## elementary step CH<sub>3</sub>OH* + O* ⟶ CH<sub>3</sub>O* + OH* on O-precovered Mo(110) at 10.7 O per nm², in-plane cell area 1.12 nm²
harmonic transition-state theory on r2SCAN+rVV10//rev-vdW-DF2 results
remark: the same calculation in rev-vdW-DF2 missed its lab check on clean surfaces' barriers; the layer has a lower arrangement that the search missed; the layer rearranges into a higher form than its reference, and a lower one may exist
log10 of the site-normalized forward rate constant in s⁻¹ at unit coverages, 200 °C: 6.6
log10 of the site-normalized forward rate constant in s⁻¹ at unit coverages, 300 °C: 7.6
log10 of the site-normalized forward rate constant in s⁻¹ at unit coverages, 400 °C: 8.3

## antipolar Pbca phase of ZrO<sub>2</sub> with 6.25% cation-site Y and 3.12% anion-site Cl substitution, 0 GPa, Zr<sub>30</sub>Y<sub>2</sub>O<sub>62</sub>Cl<sub>2</sub> quasirandom supercell, single configuration
LDA results
remark: not checked against measurements
energy difference from the polar Pca2_1 phase, E − E(Pca2_1): -16.3 meV per formula unit

## amorphous phase of In-Ga-Zn-O with 1:2:1 cation stoichiometry, O atom (neighbours Ga at 1.83 Å (which has 4 O), Zn at 1.97 Å (5 O), In at 2.05 Å (5 O); 3.6 Å from the defect) at an O vacancy (charge 0; the missing O was bonded to 2 Ga and 2 Zn; nearest metals Ga at 1.3 Å, Zn at 1.8 Å, Zn at 2.0 Å, Ga at 2.4 Å and Ga at 3.2 Å)
HSE06 on r2SCAN geometries results
remark: such values missed their lab check; a learned potential made the glass; includes a lasting rearrangement of the glass
¹⁷O NMR quadrupolar coupling parameter C_Q: 4.38 MHz
asymmetry η<sub>Q</sub> of the quadrupole coupling tensor: 0.39

## amorphous phase of In-Ga-Zn-O with 3:1:1 cation stoichiometry, Ga atom (bonded to 4 O; 2.91 Å from the defect) at interstitial H (charge +1; as a hydroxyl; nearest metals In at 2.6 Å, Ga at 2.7 Å, In at 2.7 Å, In at 2.8 Å and In at 2.8 Å)
LAK on r2SCAN geometries results
remark: such values missed their lab check; a learned potential made the glass; the sign means little, as η is near 1
⁷¹Ga quadrupolar coupling constant C_Q: 14.5 MHz

## β-silicon nitride, V<sub>N</sub>-Ti<sub>Si</sub>, 3-fold Si-coordinated N site, mean distance 1.73 Å, total magnetic moment 0 μB for q = +3 and 1 μB for q = +2, metastable configuration for q = +2
r2SCAN results
remark: it has rearranged away from the named sites; one charge is never the lowest (negative U)
mass-weighted structural difference ΔQ = (Σ m<sub>i</sub> ΔR_i²)^½ between charge states +3 and +2: 1.60 amu^½ Å
largest shift in atomic position between the relaxed +3 and +2 charge states: 0.19 Å

## decomposition of adsorbed CCHCHC to adsorbed CHCHC and adsorbed atomic carbon on the Rh(100) surface
rev-vdW-DF2 results
remark: not checked against measurements
energy of reaction with all species adsorbed separately: 0.09 eV

## Co(0001)-supported Sb4 cluster, unreacted adsorbed state
RPBE results
remark: the same calculation in r2SCAN+rVV10 missed its lab check; a larger cell may hold a lower, longer shape
energy change on going from the flat-lying to the heaped or upright form: 2.35 eV

## amorphous Al2O3 with 7.2 F per nm², etch step *AlF + *O + HF(g) + H2O(g) → *AlF-F + *O-H + H2O(g) (HF splitting its H-F bond over AlF and O, with H2O as the proton's relay), at a site with one Al that starts bonded to F at 1.78, O at 1.80, O at 1.88, O at 1.88 and O at 1.88 Å, 1.11 nm² cell
r2SCAN+rVV10 results
remark: a surface atom is also pulled from its site; one patch of a glass that a learned potential made; one site of one small amorphous model; the surface is metastable, as it has a lower form
vibrational zero-point energy of the separated products relative to that of the separated reactants: 0.09 eV

## one H atom on free-standing monolayer h-BN with a four-atom hole (one N and its three neighbours)
HSE06-D3(BJ) on r2SCAN+rVV10 geometries results
remark: barely checked against measurements
adsorption energy at the most favorable site (isolated-atom reference, positive if exothermic): 4.64 eV
deepest-site binding energy relative to ½ H<sub>2</sub> (negative if favourable): -2.38 eV
energy relative to an adatom on the pristine sheet, at its deepest site: -4.61 eV

## pristine (010) facet of Pnma NiSi (smallest lattice constant b), F atom (bonded to S; one of 3 alike) of intact adsorbed SF4, coverage = 0.89/nm2
r2SCAN ΔSCF on r2SCAN+rVV10 geometries results
remark: not checked against measurements; the thin slab distorts; the surface is metastable, as it has a lower form; at best metastable, as a reacted form is lower
ΔE<sub>B</sub>(F 1s) + Φ(adsorbate-free surface), relative to the average over 3 F bonded to S in gaseous SF<sub>4</sub>: -4.52 eV
initial-state part of the F 1s shift (relative to F bonded to S in gaseous SF4, a mean over 3 such atoms, after adding the adsorbate-free surface's work function): -1.40 eV
final-state (screening) part of the F 1s shift (relative to F bonded to S in gaseous SF4, a mean over 3 such atoms, after adding the adsorbate-free surface's work function): -3.12 eV

## Pt(CH<sub>3</sub>)<sub>2</sub>(CO)<sub>2</sub> adsorbed on Si-terminated PtSi(011) (axes b < a < c) with 2.5 H per nm² adsorbed beforehand, in-plane cell area 1.58 nm²
r2SCAN+rVV10//rev-vdW-DF2 results
remark: the same calculation in rev-vdW-DF2 missed its lab check on clean surfaces; it may split as it lands
adsorption energy E<sub>ads</sub> (negative = bound): -1.60 eV
ΔΔE_ads vs. clean surface (positive = weaker binding): 0.04 eV

## amorphous In-Zn mixed oxide with a molar In-to-Zn ratio of 1:1, O atom (bonded to 1 In and 3 Zn; 2.99 Å from the defect) at interstitial H (charge -1; as a hydroxyl; nearest metals Zn at 2.6 Å, Zn at 2.6 Å, In at 2.7 Å, In at 2.7 Å and Zn at 3.0 Å)
HSE06 on r2SCAN geometries results
remark: such values missed their lab check; a learned potential made the glass; it may ionize in a larger cell; metals trap two of the electrons, and in HSE06 such forms are almost never as stable as charge +1; includes a lasting rearrangement of the glass
¹⁷O NMR quadrupolar coupling parameter C_Q: 2.41 MHz

## Ni(dmap) adsorbed on Al/Ni-terminated NiAl(110) precovered with 5.3 Al(CH3) per nm², 0.94 nm² cell, dmap: 1-dimethylamino-2-propoxide
rev-vdW-DF2 results
remark: this method missed its lab check on clean surfaces
formation energy E<sub>f</sub> with respect to solid nickel and gaseous CH<sub>4</sub>, H<sub>2</sub>O, NH<sub>3</sub> and H<sub>2</sub>: 4.03 eV
ΔΔE_ads vs. clean surface (positive = weaker binding): 0.59 eV

## monoclinic HfO2(001) between TaC(001) electrodes, Ta atom (bonded to 5 C at 2.14 to 2.33 Å; 2.2 Å from the defect's centre; in the electrode's outer plane) at an O vacancy (2.1 Å into the monoclinic HfO2(001) from the electrode's outer plane) in a stack
r2SCAN ΔSCF results
remark: atoms' shifts narrowly missed their lab check; one small model of the interface; the stack has a lower, rebuilt form; atoms move off their sites
defect-induced shift in the Ta 4f binding energy of the same atom: -0.09 eV

## interstitial oxygen near the interface between amorphous HfO<sub>2</sub> and the underlying amorphous In<sub>2</sub>O<sub>3</sub>, z = 0.3 Å into a-HfO<sub>2</sub> (z = 0 at interface 2), bonding neighbors: q = +2, 1 Hf + 2 O, and q = -2, 3 Hf
HISS results
remark: one site in one model; a metastable level in HSE06; not converged with the cell's size; its depth differs with its charge; the same calculation in HSE06 missed its lab check
(0/-1) charge transition level above the a-In<sub>2</sub>O<sub>3</sub> VBM: 2.66 eV

## GaN (10-10) surface, bare before adsorption, with 8.1 × 10¹⁴ Cl atoms/cm² adsorbed, reaction Cl(g) → Cl(surface), surface area of 0.99 nm² per cell
HSE06//r2SCAN+rVV10 results
remark: not checked against measurements; a rebuilt layer, which a real surface needn't reach
mean energy change of the reaction on going from zero to this coverage: -2.74 eV

## amorphous In-Ga oxide (In:Ga = 1:2), O atom (bonded to 2 In and 2 Ga; 2.23 Å from the defect) at an O vacancy holding one H (charge -1; as H on metal; the missing O was bonded to 1 In and 3 Ga; nearest metals Ga at 1.4 Å, Ga at 2.0 Å, Ga at 2.3 Å, In at 3.1 Å and Ga at 3.3 Å)
r2SCAN results
remark: such values missed their lab check; a learned potential made the glass; metals trap two of the electrons, and in HSE06 such forms are almost never as stable as charge +1
¹⁷O NMR quadrupolar coupling parameter C_Q: 3.16 MHz
asymmetry η<sub>Q</sub> of the quadrupole coupling tensor: 0.36

## Ge dangling bond with mixed back-bonding (two Si, one Ge) near SiO<sub>2</sub>-covered relaxed Si<sub>0.75</sub>Ge<sub>0.25</sub>(001), 1.4 Å into the Si0.75Ge0.25 from interface 1, total charge 0, reaction: Ge• + H2O → Ge-OH + H
HISS results
remark: one path at one site in one model; the bonds that change differ from those named; the released atom ends up bonded, not free; more than one step, with one saddle converged; the products have a lower arrangement; not checked against measurements
activation energy of the reverse reaction: 1.15 eV

## C dangling bond (backed by three C, a C on a Si site of the top layer) with added CH3 near the interface of SiO2 on the polar faces of 4H-SiC (model 4), 1.1 Å deep in 4H-SiC, interface 1, Si-face (0001) 4H-SiC/SiO<sub>2</sub>
HISS results
remark: one site in one model; the site was built around H, so may be tight; a lower structure may be missing; its depth differs with its charge; not checked against measurements
passivation reaction energy (negative if exothermic) exchanging atoms with graphite and H2 molecules (Fermi level at mid-gap of 4H-SiC): -1.80 eV
passivation energy E<sub>pass</sub> (CH<sub>4</sub> in, 1/2 H<sub>2</sub> out, negative = exothermic) at midgap Fermi level of 4H-SiC: -0.35 eV

## gas-phase abstraction Cu(Me-amd) + H → Cu(CH<sub>3</sub>NC(CH<sub>2</sub>)NCH<sub>3</sub>) + H<sub>2</sub>, Me-amd: N,N'-dimethylacetamidinate
ωB97M-V//ωB97X-D3(BJ) results
remark: this method missed its lab check on activation energies
ΔH‡ (298 K, doublet path, vs. separated reactants): 31.2 kJ mol⁻¹

## the gas-phase ligand exchange WH2Br3 + SiH4 → WH3Br2 + SiH3Br
CCSD(T)//ωB97X-D3(BJ) results
remark: not checked against measurements; strong spin-orbit coupling is left out; its basis overbinds saddles with such heavy atoms, so the barrier is probably too low
ΔH‡ (298 K, doublet path, vs. separated reactants): 59.0 kJ mol⁻¹

## ligand redistribution Mo(CH2CHCH2)4(g) + AlCl3(g) → Mo(CH2CHCH2)3Cl(g) + Al(CH2CHCH2)Cl2(g)
PW6B95-D3(BJ) on a saddle from the learned potential OrbMol-v2 results
remark: not checked against measurements; DFT didn't confirm this saddle
E<sub>el</sub>(TS) − E<sub>el</sub>(separated reactants) for singlet step 1 of 2: -15.7 kJ mol⁻¹

## bixbyite In2O3 (Ia-3), interstitial Ni, charge +2, 2 unpaired electrons, no free-carrier scattering
r2SCAN + T-matrix and Boltzmann transport results
remark: this method missed its lab check on dopants that give free carriers; the defect's scattering is probably a little low; leaves out scattering by the defect's spin or reorientation
κ<sub>lat</sub>(300 K) at a defect concentration of 1×10¹⁷ cm⁻³: 13.4 W/m·K
κ<sub>L</sub> at room temperature with 1 × 10¹⁸ defects/cm³: 13.4 W/m·K
phononic thermal conductivity at room temperature with 1 × 10¹⁹ defects per cubic centimetre: 13.1 W/m·K
lattice thermal conductivity at room temperature for a defect concentration of 1 × 10²⁰ cm⁻³: 11.4 W/m·K
κ<sub>L</sub> at room temperature with 1 × 10²¹ defects/cm³: 7.21 W/m·K

## (101)-oriented α-cristobalite SiO<sub>2</sub> with a single-silanol surface concentration of 4.9 × 10¹⁴ cm⁻², O atom (in C7H9O3Ru; bonded to 2 O) of the adsorbed product of the step O-Ru(EtCp)* + O3 → O-Ru(EtCpO3)* (earlier: Ru(EtCp)(dmpd) binds at O-H and loses dmpd as Hdmpd; dmpd = 2,4-dimethylpentadienyl), coverage = 0.61/nm2
r2SCAN ΔSCF on r2SCAN+rVV10 geometries results
remark: not checked against measurements; the product may have lower forms; less sure, as electrons probably drifted into a level that the hole pulls down
O 1s XPS binding-energy shift relative to O bonded to 2 O in O<sub>3</sub> gas: -7.12 eV
screening (final-state) part of the O 1s binding-energy shift vs. O bonded to 2 O in O<sub>3</sub>(g): -2.38 eV